Simulation summary

Crystal & Method & Remark & Segregation energy relative to the same defect in bulk TaN (negative = favourable) [eV] \\
\hline
diffusion of the pair of substitutional Si and a vacancy on Ta sites along the (11-21) twin boundary in WC-type TaN & r2SCAN & not checked against measurements; not relaxed in its magnetic state & -2.80 \\